Calculated properties

- tetragonal Al4Mg8Sr [I4/mmm, No. 139]: r²SCAN elastic constant (C11) 97.0 GPa, elastic constant (C12) 17.6 GPa, elastic constant (C13) 28.3 GPa, elastic constant (C33) 84.4 GPa, elastic constant (C44) 26.9 GPa, elastic constant (C66) 33.2 GPa